Mg2Rh5ZnSi2 (P4/mbm) / r2SCAN / main component V_zz of the EFG tensor at Mg -0.75 ×10²¹ V/m² / Mg-site field-gradient asymmetry parameter 0.95 / unsigned quadrupole coupling constant (QCC) of Mg 3.59 MHz / position of the highest-frequency peak in the magnesium NQR spectrum 0.958 MHz / main component V_zz of the EFG tensor at Zn 0.92 ×10²¹ V/m² / Zn-site field-gradient asymmetry parameter 0.00
K4InI5 (R-3m) / r²SCAN+rVV10 / minimum In–I interatomic distance 3.49 Å / minimum K–I interatomic distance 3.49 Å
TlOsF6 (R-3m), 189Os Mössbauer spectrum / r2SCAN / osmium isomer shift δ_IS (rel. to Ir-189 source) 0.16 mm/s
Ba2Cu2CoAmO7 (Pmm2) / r²SCAN+U / average volume per atom 13.6 A^3/atom
La12Co6Ni (Im-3) / r2SCAN / electron count per formula unit in the interstitial region 0.55
KNa2CoO4 (I-42m) / r²SCAN+U / m_e* 26.00 m₀
CsYCdCl6 (P312) / r²SCAN+rVV10 shifted to the HSE06 gap / photon energy at which the direct absorption coefficient reaches 1 μm⁻¹ 5.84 eV / computed E_onset − E_g 0.17 eV / photon energy at which the direct absorption coefficient reaches 10 μm⁻¹ 6.21 eV / direct optical absorption coefficient α at λ = 589 nm 0.00 per μm / ideal solar cell efficiency for a 0.5 μm thick absorber with direct absorption only 0.0 %
PdAu2Sn4 (C2/m) / r2SCAN / minimum Pd–Sn interatomic distance 2.73 Å / minimum Au–Sn interatomic distance 2.75 Å